First-principles data

Within one-shot HSE06 on r2SCAN+rVV10 orbitals and geometries, a free-standing (101) film of 4 cation layers cut from polar orthorhombic (Pca21) HfO2 (polar axis c, with 1 × (F⁻ added on the positive face and O replaced by F on the negative face) per 36 Å² cell) (remark: not checked against measurements; the k-mesh can miss a band edge) is found to have an ionisation energy (polarization's positive face) of 7.60 eV, an ionisation energy (polarization's negative face) of 8.29 eV, an electron affinity (polarization's positive face) of 2.22 eV, an electron affinity (polarization's negative face) of 2.91 eV and a calculated band gap (counting any surface states) of 5.4 eV. a substrate-free Hf0.5Zr0.5O2 film with a thickness of 8 cation layers, cut parallel to the (101) plane of the polar Pca21 crystal (P along c, Hf and Zr ordered on alternate planes, 3 NH substituted for as many O per 37 Å² on each face) was studied in one-shot HSE06 on r2SCAN+rVV10 orbitals and geometries (remark: this method missed its lab check; it may have no barrier to the lower form; sensitive to the arrangement of H; only metastable; the k-mesh can miss a band edge), where its ionisation energy (from the bulk band edge, polarization's positive face) equals 5.87 eV and its ionisation energy (from the bulk band edge, polarization's negative face) equals 7.70 eV. a free-standing (001) film of 8 cation layers cut from monoclinic (P21/c) ZrO2 (bare) was studied in one-shot HSE06 on r2SCAN+rVV10 orbitals and geometries (remark: not checked against measurements; the k-mesh can miss a band edge), where its ionisation energy (mean of both faces) equals 8.08 eV, its electron affinity (mean of both faces) equals 2.93 eV and its calculated band gap (counting any surface states) equals 5.2 eV.